compound; space group; theory; result
Br12PSc7; #148; r²SCAN+rVV10; "nearest-neighbour Sc–P distance 2.45 angstrom; nearest-neighbour Sc–Br distance 2.69 angstrom"
LaRhPd4; Cmmm; r2SCAN; "nearest-neighbour Rh–Pd distance 2.66 angstrom; nearest-neighbour La–Pd distance 3.07 angstrom"
LiCa2AcSe4; P2/m; r²SCAN+rVV10; "nearest-neighbour Ca–Se distance 2.91 angstrom; nearest-neighbour Li–Se distance 2.95 angstrom; nearest-neighbour Ac–Se distance 3.03 angstrom"
Ba2S4Sn; #11; r²SCAN+rVV10; "nearest-neighbour Sn–S distance 2.38 angstrom; nearest-neighbour Ba–S distance 3.15 angstrom"
Na3Au(S2O3)2·2H2O; P21/c; r2SCAN; "nearest-neighbour H–O distance 0.97 angstrom; nearest-neighbour S–O distance 1.47 angstrom; closest S–S contact distance 2.07 angstrom; nearest-neighbour Au–S distance 2.28 angstrom; nearest-neighbour Na–O distance 2.33 angstrom"
Ge4La2Rh3Sn; #115; r2SCAN; "nearest-neighbour Rh–Ge distance 2.41 angstrom; nearest-neighbour Sn–Ge distance 2.71 angstrom; nearest-neighbour La–Ge distance 3.28 angstrom"
Cl8Co2CsPd; #148; r²SCAN+U+rVV10; "nearest-neighbour Co–Cl distance 2.20 angstrom; nearest-neighbour Pd–Cl distance 2.42 angstrom; nearest-neighbour Cs–Cl distance 3.59 angstrom"
FNb2O7Ta; #65; r2SCAN; "nearest-neighbour Ta–O distance 1.92 angstrom; nearest-neighbour Nb–O distance 1.93 angstrom; nearest-neighbour Nb–F distance 2.12 angstrom"
Cu2GdLaO4; #164; r2SCAN; "nearest-neighbour Cu–O distance 1.80 angstrom; nearest-neighbour Gd–O distance 2.36 angstrom; nearest-neighbour La–O distance 2.41 angstrom"
BeF3In; #62; r2SCAN; "nearest-neighbour Be–F distance 1.51 angstrom; nearest-neighbour In–F distance 2.74 angstrom"
Mn3Ni12W; #123; r2SCAN; "nearest-neighbour Mn–Ni distance 2.48 angstrom; closest Ni–Ni contact distance 2.51 angstrom; nearest-neighbour W–Ni distance 2.52 angstrom"
C18H18N8NiO2; #2; r²SCAN+rVV10; "nearest-neighbour O–H distance 0.99 angstrom; nearest-neighbour C–H distance 1.08 angstrom; nearest-neighbour C–N distance 1.17 angstrom; nearest-neighbour Ni–N distance 2.05 angstrom"
Co2PSb; #59; r2SCAN; "nearest-neighbour Co–P distance 2.21 angstrom; nearest-neighbour Co–Sb distance 2.58 angstrom"
CuGeO3 (copper germanate); #12; r²SCAN+U+rVV10; "nearest-neighbour Ge–O distance 1.76 angstrom; nearest-neighbour Cu–O distance 1.95 angstrom"
Rb2ThCl6; P21/c; r²SCAN+rVV10; "nearest-neighbour Th–Cl distance 2.68 angstrom; nearest-neighbour Rb–Cl distance 3.30 angstrom"
C16H14CoN4O2S2; P-1; r²SCAN+rVV10; "nearest-neighbour C–H distance 1.08 angstrom; nearest-neighbour C–N distance 1.17 angstrom; nearest-neighbour C–O distance 1.22 angstrom; closest C–C contact distance 1.38 angstrom; nearest-neighbour C–S distance 1.63 angstrom; nearest-neighbour Co–N distance 2.02 angstrom"
CaPdSi3; #107; r2SCAN; "nearest-neighbour Pd–Si distance 2.40 angstrom; nearest-neighbour Ca–Si distance 3.14 angstrom"
HfPt4Zn2Zr; #123; r2SCAN; "nearest-neighbour Hf–Pt distance 2.79 angstrom; nearest-neighbour Pt–Zn distance 2.79 angstrom; nearest-neighbour Zr–Pt distance 2.82 angstrom"
C18H10F4N2O5Zn; #2; r²SCAN+rVV10; "nearest-neighbour H–O distance 0.99 angstrom; nearest-neighbour H–C distance 1.08 angstrom; nearest-neighbour C–O distance 1.25 angstrom; nearest-neighbour C–F distance 1.33 angstrom; nearest-neighbour N–C distance 1.33 angstrom; closest C–C contact distance 1.38 angstrom"
Ag2Zr; #63; r2SCAN; "closest Ag–Ag contact distance 2.91 angstrom; nearest-neighbour Zr–Ag distance 2.93 angstrom"
CI2Sc2; #164; r²SCAN+rVV10; "nearest-neighbour Sc–C distance 2.41 angstrom; nearest-neighbour Sc–I distance 2.93 angstrom"
Sc5Zr3; Pmn21; r2SCAN; "nearest-neighbour Sc–Zr distance 3.16 angstrom; closest Zr–Zr contact distance 3.16 angstrom; closest Sc–Sc contact distance 3.17 angstrom"
AsBaFRu; #129; r2SCAN; "nearest-neighbour Ru–As distance 2.44 angstrom; nearest-neighbour Ba–F distance 2.62 angstrom"
CdGaGd; #189; r2SCAN; "nearest-neighbour Cd–Ga distance 2.79 angstrom; nearest-neighbour Gd–Ga distance 3.07 angstrom"
K3TlCe3S8; R-3m; r²SCAN+rVV10; "nearest-neighbour Ce–S distance 2.80 angstrom; nearest-neighbour Tl–S distance 2.80 angstrom; nearest-neighbour K–S distance 3.19 angstrom"
LaPd4Sn12; #204; r2SCAN; "nearest-neighbour Pd–Sn distance 2.67 angstrom; nearest-neighbour La–Sn distance 3.60 angstrom"
I2NbS2; #2; r²SCAN+rVV10; "closest S–S contact distance 2.02 angstrom; nearest-neighbour Nb–S distance 2.48 angstrom; nearest-neighbour Nb–I distance 2.96 angstrom"
BiNTi3; #63; r2SCAN; "nearest-neighbour Ti–N distance 2.05 angstrom; nearest-neighbour Ti–Bi distance 2.92 angstrom"
SrCaPdAg; F-43m; r2SCAN; "nearest-neighbour Ca–Pd distance 3.21 angstrom; nearest-neighbour Sr–Ag distance 3.21 angstrom; nearest-neighbour Sr–Pd distance 3.21 angstrom"
LaRhPtGa2; P4/nmm; r2SCAN; "nearest-neighbour Rh–Ga distance 2.49 angstrom; nearest-neighbour Pt–Ga distance 2.51 angstrom; nearest-neighbour La–Rh distance 3.27 angstrom"
Sb3AsS6; Cmc21; r²SCAN+rVV10; "nearest-neighbour As–S distance 2.26 angstrom; nearest-neighbour Sb–S distance 2.48 angstrom"
Ga4Mg2Zn3; #69; r2SCAN; "closest Zn–Zn contact distance 2.55 angstrom; closest Ga–Ga contact distance 2.59 angstrom; nearest-neighbour Mg–Zn distance 3.02 angstrom"